Calculated properties

compound  space group  case  theory  remark  result
AlV  Cmmm, No. 65  -  r²SCAN  -  density 4.45 g/cm³; energy above competing phases -3 meV/atom; cohesive energy 4.44 eV/atom; states at Fermi level 0.37 per eV per atom
SnGeTe₂  Pm, No. 6  (111) surface plane  r2SCAN+rVV10  -  surface energy 0.37 J/m2
K3Bi2I6Br3  P21/c  -  r2SCAN+rVV10  -  net magnetic moment 0.00 μB/atom
TbPdAs  Pnma  (210) surface  r²SCAN  4f levels left out  ionization energy 3.86 eV
α-Mg₂GeO₄  -  neutral vacant O site  HSE06  -  change of the net moment by a vacancy 0.00 μB
CuAl2-type NiTa₂  -  (301) surface plane, no spin  r²SCAN  -  surface energy 3.06 J/m2
CdHgSbCl  Pmma, No. 51  -  r2SCAN+rVV10  -  formation energy -0.49 eV/atom
GaNdSb₂  I-42d, No. 122  (112) surface plane  r2SCAN+rVV10  -  surface energy 0.87 J/m2